DFT results

compound, case, theory, remark, shortest Si–Mo bond length between adsorbate and surface [Å], shortest bond from adsorbate Si to surface Si [Å], longest Si-H bond length in the adsorbate [Å]
SiH₂ adsorbed on Si-terminated Mo₃Si(110) precovered with 17.7 F per nm², A = 1.35 nm², rev-vdW-DF2, "the surface itself rearranges; the layer rearranges into a higher form than its reference, and a lower one may exist; an adsorbed state may be short-lived", 2.63, 2.68, 1.49